Calculated properties

niobium oxytribromide (space group P4̄2₁m), Se atom occupying a Br lattice site (SeBr) (1-fold site), 1 in every 24 substituted | rVV10 | calculated HOMO-LUMO gap: 0.201 eV